Ca₂MgRhO₆ (R3̄) / PBEsol / cell volume per atom: 11.3 Å3/atom